DFT results

At the r2SCAN meta-GGA level, InSc₇O₁₂ (Pm) (remark: doubtful: the cell and its end members may not have kept one structure) shows a ΔH_mix relative to Sc₂O₃ (Pnma) and In₂O₃ (Pnma) of 6.973 meV/atom.
According to r2SCAN meta-GGA, InScO₃ (Pmn2₁) (remark: doubtful: the cell and its end members may not have kept one structure) has a ΔH_mix relative to Sc₂O₃ (Pnma) and In₂O₃ (Pnma) of 19.86 meV/atom.